DFT results

Calculations on a (001)-oriented Li2AuSn2 surface [I41/amd] (19.6 Å thick film) with BEEF-vdW (remark: doubtful) yield a mean density of states in a window of roughly ±0.2 eV centred on E_F of 0.382 states/eV per atom.
With TM, we obtain for a (11-20)-oriented TaNi2P2 surface [P-3m1] (14.6 Å thick film) a mean density of states in a window of roughly ±0.2 eV centred on E_F of 0.559 states/eV per atom.
Calculations on a (100)-oriented CuSn4 surface [P4/nbm] (6.3 Å thick film) with DFT (PBEsol) (remark: doubtful) yield a mean density of states in a window of roughly ±0.2 eV centred on E_F of 0.417 states/eV per atom.
Calculations on the (10-10) surface of Ti6CuGa2 [P-62m] (6.3 Å film) with HSEsol yield a mean density of states in a window of roughly ±0.2 eV centred on E_F of 0.762 states/eV per atom.
With DFT-LDA, we obtain for the (100) surface of LaBi3 [I4/mmm] (4.7 Å film) a mean density of states in a window of roughly ±0.2 eV centred on E_F of 0.704 states/eV per atom.
With HSE12s, we obtain for LaCoPdSb2 [P4/nmm] a mean density of states in a window of roughly ±0.2 eV centred on E_F of 0.307 states/eV per atom.
With HSE06 hybrid DFT, we obtain for Hf2CoSi2 [C2/m] a mean density of states in a window of roughly ±0.2 eV centred on E_F of 0.430 states/eV per atom.
Calculations on a (10-10) film of MoVC2 (about 10 Å thick, with B for the outermost C) with HSE06 hybrid DFT yield a mean density of states in a window of roughly ±0.2 eV centred on E_F of 0.401 states/eV per atom.